DFT results

BaAuIn3 (I4mm), (110) plane strained biaxially by -1%; HSE06; average volume per atom 27.7 Å^3/atom